[r2SCAN+U] In2CrF6 in P-1: electron mass (at 23° from a) = 0.70 m_e, electron mass (at 17° from the normal to the ac plane) = 0.92 m_e, electron mass (at 22° from the normal to the ab plane) = 2.1 m_e